Computed values

C on Ga's site with added H near the interface of Al2O3 on GaN(0001), Al2O3/GaN interface 1, gallium-polar (0001) orientation of the GaN, 3.3 Å into the GaN / hybrid DFT (HSE06) (remark: one site in one model; the passivant doesn't stay bonded at the defect; includes a wider rearrangement of the stack; involves a charge at which the stack's own anions bond to each other; this method missed its lab check) / (+4/+2) charge transition level above the VBM of GaN: 0.84 eV
interstitial H near the pseudomorphic Al0.5Ga0.5N/GaN(0001) interface, 2.6 Å into the Al0.5Ga0.5N from interface 2, the N face, (000-1), of GaN against Al0.5Ga0.5N, bonded to 1 Ga + 1 N at charge +1, bonded to 1 Al + 2 Ga at charge -1 / HISS (remark: one site in one model; one charge is only metastable; the same calculation in HSE06 missed its lab check) / (+1/0) charge transition level above the VBM of GaN: 4.14 eV
Si_Ga near the interface of the Si3N4-capped polar faces of GaN, Si3N4/GaN interface 1, gallium-polar (0001) orientation of the GaN, 0.8 Å into the GaN / DFT (r2SCAN) (remark: one site in one model; one charge is only metastable; the same calculation in HSE06 missed its lab check) / (+1/0) charge transition level above the VBM of GaN: 2.99 eV / (0/-1) charge transition level above the VBM of GaN: 3.16 eV
an N dangling bond (backed by three Ga) with added F near the interface of HfO2 on GaN(0001), 1.2 Å into the GaN from interface 2, the N face, (000-1), of GaN against HfO2 / HISS (remark: one site in one model; a lower structure may be missing; the passivant doesn't stay bonded at the defect; the defect moves or rebonds away from this site; its depth differs with its charge; the same calculation in HSE06 missed its lab check) / (-1/-2) charge transition level above the VBM of GaN: 1.85 eV